Computed values

formula  space group  system  theory  remark  result
ordered Mg₀.₂Hg₀.₄Zn₀.₄Se(100) slab  I-4m2, no. 119  slab thickness = 4.2 Å  HSE06 hybrid DFT  -  surface energy σ 0.22 J m⁻²
Cu5Sn  Cmmm  (100) surface, 5.7 Å film  WC  -  density of states N(E) averaged over approximately E_F ± 0.2 eV 0.343 states/eV per atom
ThCo2P2  P4/nmm  -  r2SCAN meta-GGA  -  magnetic moment per atom 0.13 μB/atom
Ta4W5  I4/mmm  -  PET-OMat-S (machine-learned potential)  -  shear modulus (VRH average) 80.90 GPa; modulus of elasticity (Hill average) 218.2 GPa; elastic modulus C11 355.4 GPa; elastic modulus C12 183.5 GPa; elastic modulus C13 179.2 GPa; elastic modulus C33 366.9 GPa
KAuCdSe₂  P-1, no. 2  neutral Se vacancy (VSe), cell size N_atoms = 30  r2SCAN meta-GGA  -  mean outward NN displacement Δr around the defect -0.257 Å; maximum change in position of a host atom 0.464 Å
ordered In₀.₂₅Al₀.₇₅As(11-20) slab  P3m1, no. 156  slab thickness = 6.1 Å  HSE06 hybrid DFT  -  calculated direct gap E_g,dir 1.692 eV
BeZn₄S₅  I-4m2, no. 119  -  DFT-LDA  -  calculated largest gap near E_F 2.320 eV; calculated energy separation between the highest filled and lowest empty states 2.320 eV
TaV₃Te₈  R-3m, no. 166  freestanding sheet, thickness 1 layer  TM  -  E_vac − E_F 4.68 eV
Ba₂MnO₄(001) slab  I4/mmm, no. 139  slab thickness = 13.1 Å  HSE03  not the ground state; doubtful: it includes the strain energy of another functional's geometry  surface energy σ 0.29 J m⁻²
Sr₂ZrPbO₆  R3, no. 146  -  DFT (PBEsol)  doubtful  directionally averaged hole effective mass (harmonic mean) 1.822 m_0
NaAgN₂O₄  Fdd2, no. 43  neutral O vacancy (VO) (3-fold site), cell size N_atoms = 32  mBEEF  -  net spin magnetisation per cell 2 μ_B; largest single-site spin moment (m_max) 0.788 μ_B
YInIr2O7  Imma  -  SevenNet-l3i5 (machine-learned potential)  -  isotropic aggregate V_S 2.987 km s⁻¹; elastic Debye temperature θ_D 434.6 K
GeSb2Se4  R3m  sheet, 1 layer  r2SCAN+rVV10  doubtful  VBM depth below vacuum 5.75 eV
CrMn₂Ni(110) slab  Fm-3m, no. 225  slab thickness = 8.0 Å  rMS-RPBEl  doubtful: it includes the strain energy of another functional's geometry  surface energy σ 1.69 J m⁻²
MgAg8In2  C2/m  (110) surface, 8.1 Å film  DFT (PBEsol)  -  E_vac − E_F 4.17 eV
Au₆Ag₅Ge(001) slab  Immm, no. 71  slab thickness = 6.1 Å  r2SCAN meta-GGA  -  E_vac − E_F 4.68 eV